compound  space group  case  method  remark  result
D023 ZrAl3  I4/mmm  +2% biaxial strain in the (001) plane, other dimensions held  r2SCAN  -  mean density of states in a window of roughly ±0.2 eV centred on E_F 0.267 states/eV per atom; strain energy per atom 12.04 meV atom⁻¹; average of the two in-plane principal stresses (tension taken as positive) 5.267 GPa
gamma-TiCu  P4/nmm  at 8 GPa  rev-vdW-DF2  -  mean density of states in a window of roughly ±0.2 eV centred on E_F 0.585 states/eV per atom; mean Fermi velocity ⟨v_F⟩ 3.917 10⁵ m/s
Ni4GeSi3  Pm, #6  -  LDA  -  mean density of states in a window of roughly ±0.2 eV centred on E_F 0.301 states/eV per atom
Si5Ge2Sn3  Cm, #8  +3% biaxial strain in (001), no Poisson relaxation  LDA  doubtful: the k-mesh, or the interpolation on it, may be too coarse  mean density of states in a window of roughly ±0.2 eV centred on E_F 0.052 states/eV per atom
MnCoRh6  P4/mmm, #123  using the MnCoPt6 cell parameters  r2SCAN  -  mean density of states in a window of roughly ±0.2 eV centred on E_F 1.179 states/eV per atom; spin polarization ratio near the Fermi energy -7.01 %; largest local magnetic moment (spin contribution) 4.008 μB
PdPtTe2  Pmmm  -  PBEsol  -  mean density of states in a window of roughly ±0.2 eV centred on E_F 0.181 states/eV per atom; mean Fermi velocity ⟨v_F⟩ 5.162 10⁵ m/s
Ta4OsFe2Ir  R-3m  -  PBE  -  mean density of states in a window of roughly ±0.2 eV centred on E_F 0.830 states/eV per atom; spin polarization ratio near the Fermi energy 28.26 %; largest local magnetic moment (spin contribution) 1.803 μB
SnSe  P63/mmc  -  PBE  -  mean density of states in a window of roughly ±0.2 eV centred on E_F 0.201 states/eV per atom; mean Fermi velocity ⟨v_F⟩ 6.320 10⁵ m/s
TaTi3Si4  Pmmm, #47  +0.8% [100] uniaxial strain  LDA  -  mean density of states in a window of roughly ±0.2 eV centred on E_F 0.574 states/eV per atom; strain energy per atom 0.485 meV atom⁻¹; σ (uniaxial, tension positive) 1.242 GPa
Zn2PbSn  Pm, #6  (001) plane strained biaxially by -1%  optB86b-vdW  -  mean density of states in a window of roughly ±0.2 eV centred on E_F 0.398 states/eV per atom; mean Fermi velocity ⟨v_F⟩ 11.24 10⁵ m/s; strain energy per atom 1.282 meV atom⁻¹; average of the two in-plane principal stresses (tension taken as positive) -0.871 GPa
Cu6PAs  P4/mmm  -  SCAN  -  mean density of states in a window of roughly ±0.2 eV centred on E_F 0.286 states/eV per atom
Nb2SeS  P-6m2, #187  -  SCAN  -  mean density of states in a window of roughly ±0.2 eV centred on E_F 0.689 states/eV per atom; mean Fermi velocity ⟨v_F⟩ 4.955 10⁵ m/s
CsCl-type MgPd  -  -  r²SCAN+rVV10  -  mean density of states in a window of roughly ±0.2 eV centred on E_F 0.413 states/eV per atom
ZrNb2MoN4  P-3m1, #164  (11-20) plane strained biaxially by +1%  PBEsol  -  mean density of states in a window of roughly ±0.2 eV centred on E_F 0.368 states/eV per atom; strain energy per atom 3.944 meV atom⁻¹; average of the two in-plane principal stresses (tension taken as positive) 6.277 GPa
AgCu2Sn  F-43m, #216  -  r²SCAN+rVV10  -  mean density of states in a window of roughly ±0.2 eV centred on E_F 0.209 states/eV per atom; mean Fermi velocity ⟨v_F⟩ 12.87 10⁵ m/s
ZrZn2Ga  P4/mmm, #123  -  revPBE  -  mean density of states in a window of roughly ±0.2 eV centred on E_F 0.327 states/eV per atom; mean Fermi velocity ⟨v_F⟩ 6.122 10⁵ m/s
Pd  Fm-3m  at 6 GPa  PBE  -  mean density of states in a window of roughly ±0.2 eV centred on E_F 2.178 states/eV per atom; mean Fermi velocity ⟨v_F⟩ 2.922 10⁵ m/s
Ni3Sn2Bi2  C2/m  +4.5% biaxial strain in the (001) plane  r2SCAN  doubtful: the cell's symmetry or starting geometry may have kept it from a lower structure  mean density of states in a window of roughly ±0.2 eV centred on E_F 0.491 states/eV per atom; strain energy per atom 29.78 meV atom⁻¹; average of the two in-plane principal stresses (tension taken as positive) 5.226 GPa
KIn2CSb  P4mm, #99  -  r²SCAN+D3(BJ)  doubtful  mean density of states in a window of roughly ±0.2 eV centred on E_F 0.269 states/eV per atom
GeSi6C  P1, #1  using the SnSi6C cell parameters  GFN1-xTB (tight binding)  -  mean density of states in a window of roughly ±0.2 eV centred on E_F 0.048 states/eV per atom
WMoN2  P3m1  +2.25% uniaxial strain along [0001]  r2SCAN  -  mean density of states in a window of roughly ±0.2 eV centred on E_F 0.650 states/eV per atom; strain energy per atom 8.547 meV atom⁻¹; σ (uniaxial, tension positive) 10.62 GPa
WRh3  P63/mmc, #194  (0001) plane strained biaxially by +2%  TPSS  -  mean density of states in a window of roughly ±0.2 eV centred on E_F 0.747 states/eV per atom
SnPb3  Fm-3m  -  PBEsol  -  mean density of states in a window of roughly ±0.2 eV centred on E_F 0.564 states/eV per atom
SnMoO4F2  Pmmm, #47  under 2 GPa pressure  PBE  -  mean density of states in a window of roughly ±0.2 eV centred on E_F 0.236 states/eV per atom